First-principles data

| Crystal | Symmetry | Case | Functional | Remark | Result |
|---|---|---|---|---|---|
| cubic K<sub>2</sub>NaIrH<sub>6</sub> | Fm-3m | cadmium-on-iridium substitution, 1 in 4 | MS2 | doubtful: it includes the strain energy of another functional's geometry | substitution energy 3.9 eV |
| monoclinic SbS<sub>2</sub> | C2/m | nanosheet, 4 layers | r²SCAN+D4 | - | electron affinity 3.6 eV |